DFT results

## CaLa17Sc6O36 (P1)
HSE06 results
computed energy band gap: 1.42 eV

## YBiTe3 (P2_1/m)
DD-RSH-CAM with spin-orbit coupling results
computed energy band gap: 1.04 eV

## Sc3S2 (R-3m)
r2SCAN results
computed energy band gap: 0.00 eV

## Zn2SnSiP4 (I-4)
r2SCAN results
computed energy band gap: 1.47 eV